Within r²SCAN+rVV10, Ge3Te4 (space group C2/m, #12) is found to have an average interband ε₂ between 800 and 2500 nm of 20.
Within DFT (r2SCAN), ScZr2As2 (space group P4/mbm) is found to have an average interband ε₂ between 800 and 2500 nm of 31.
Nb2IrGa (space group Pmmm) was studied in DFT (r2SCAN), where its average interband ε₂ between 800 and 2500 nm equals 32.
ScTiIr (space group P-62m) was studied in DFT (r2SCAN), where its average interband ε₂ between 800 and 2500 nm equals 25.
Within DFT (r2SCAN), SrRuSi (space group P4/nmm, #129) is found to have an average interband ε₂ between 800 and 2500 nm of 27.
Within r²SCAN+rVV10, Ba2In3Bi2 (space group C2/m) is found to have an average interband ε₂ between 800 and 2500 nm of 20.
Within DFT (r2SCAN), TaV5 (space group P63/mmc, #194) is found to have an average interband ε₂ between 800 and 2500 nm of 49.
Within DFT (r2SCAN), SrCu2Ga3 (space group Cmcm, #63) is found to have an average interband ε₂ between 800 and 2500 nm of 31.
ZrAuZn2 (space group Cmcm, #63) was studied in DFT (r2SCAN), where its average interband ε₂ between 800 and 2500 nm equals 32.
BaInGe (space group P63/mmc) was studied in DFT (r2SCAN), where its average interband ε₂ between 800 and 2500 nm equals 14.
Y2Ir4InSn3 (space group P-4m2) was studied in DFT (r2SCAN), where its average interband ε₂ between 800 and 2500 nm equals 31.
Pd8GeSb2 (space group Immm, #71) was studied in DFT (r2SCAN), where its average interband ε₂ between 800 and 2500 nm equals 46.
VW5Mo2 (space group I4/mmm) was studied in DFT (r2SCAN), where its average interband ε₂ between 800 and 2500 nm equals 30.
Within r²SCAN+rVV10, Ac2RhCl (space group R-3m, #166) is found to have an average interband ε₂ between 800 and 2500 nm of 20.
Within DFT (r2SCAN), Ti5C4O (space group R-3m, #166) is found to have an average interband ε₂ between 800 and 2500 nm of 15.
ZrMnCoSi2 (space group I-4m2, #119) was studied in DFT (r2SCAN), where its average interband ε₂ between 800 and 2500 nm equals 24.
Within DFT (r2SCAN), Sr2Cu4As3P (space group P-4m2, #115) is found to have an average interband ε₂ between 800 and 2500 nm of 18.
Sr2IrAl (space group R3m) was studied in r²SCAN+rVV10, where its average interband ε₂ between 800 and 2500 nm equals 23.
ScFe2C2 (space group Fddd) was studied in DFT (r2SCAN), where its average interband ε₂ between 800 and 2500 nm equals 28.
Within DFT (r2SCAN), RuB (space group Immm) is found to have an average interband ε₂ between 800 and 2500 nm of 14.
Ba2Ru3B5 (space group C2, #5) was studied in DFT (r2SCAN), where its average interband ε₂ between 800 and 2500 nm equals 20.
Sc8AsP3Te3 (space group R-3m, #166) was studied in DFT (r2SCAN), where its average interband ε₂ between 800 and 2500 nm equals 11.
Ta6Rh5Pt (space group Immm, #71) was studied in DFT (r2SCAN), where its average interband ε₂ between 800 and 2500 nm equals 21.
Within DFT (r2SCAN), YMgCu2Ge2 (space group P-3m1) is found to have an average interband ε₂ between 800 and 2500 nm of 15.